First-principles data

AgCu3, (110) film, about 8 Å thick ({100} on the underlying cubic axes), with Rh for the outermost Ag by HSE03 → WF 4.54 eV
Cu3In2 [P-3m1], (0001) surface, 10.8 Å film by PBEsol → WF 4.12 eV
Mg2Pd5Al [Pbam], (100)-oriented surface, 5.4 Å film by HISS → WF 3.95 eV
Pd2AuSn4 [R-3m], (0001) surface, 9.2 Å film by HSE06 → WF 4.07 eV
Sr2Pd2Al [Fdd2], (100)-oriented surface, 10.2 Å film by r2SCAN → WF 2.90 eV
InCl3, Zn substituting for In in a sheet, 1 in 8 by PBEsol → WF 7.96 eV
SrCaAg [I4mm], (100)-oriented surface, 3.8 Å film by PBEsol (remark: doubtful: the cells may differ in a second way, such as a distortion that only some of them made, so their differences needn't come from the stated change) → WF 3.16 eV
Ti3Ru [P4/mmm], (110)-oriented surface, 6.4 Å film by HSE06 → WF 4.25 eV
IrPtGe2 [P21/m], (001)-oriented surface, 18.6 Å film by HSE06 → WF 4.57 eV
Y5Ir4Ni [P4/mmm], (110)-oriented surface, 4.7 Å film by PBEsol → WF 3.26 eV
VPt4Pd2 [C2/m], (110)-oriented surface, 3.5 Å film by HSE06 → WF 4.83 eV
Co2Cu5 [R-3m], (11-20)-oriented surface, 6.2 Å film by optPBE-vdW → WF 4.60 eV
BaMnFeP2, (100) thin film, about 8 Å thick, with Co for the outermost Mn by r2SCAN (remark: doubtful) → WF 3.53 eV
Heusler TiPd2Al [Fm-3m], (110) surface, 19.7 Å film by r²SCAN+SOC → WF 4.30 eV
Sc4Ge2O [I4/mmm], (100)-oriented surface, 8.3 Å film by PBEsol → WF 3.16 eV
LaNiGe [P63/mmc], (11-20)-oriented surface, 4.1 Å film by HISS → WF 3.91 eV
YCoAl2, (001) thin film, about 14 Å thick, with Ga for the outermost Al by HSE06 → WF 4.15 eV
Li2CaGe [Fm-3m], (110)-oriented surface, 6.9 Å film by r²SCAN+D3(BJ)-ATM → WF 3.39 eV
Pt4Cu3Al [C2/m], (100) surface, 3.9 Å film by PBEsol → WF 5.32 eV
CaPtAs [P-6m2], (11-20)-oriented surface, 4.2 Å film by HSE06 → WF 3.99 eV
TiWCu [P4/nmm], (100) surface, 6.3 Å film by HSE06 → WF 3.90 eV
BaMn2C2 [I4/mmm], (100)-oriented surface, 8.9 Å film by optPBE-vdW → WF 3.42 eV
TaW2S4Se2 [Cm], 2D sheet, 2 layers by HSE06+D3(BJ) (remark: doubtful) → WF 5.56 eV
NiAu4Cu5 [P4/mmm], (110)-oriented surface, 8.2 Å film by r²SCAN+rVV10 → WF 5.00 eV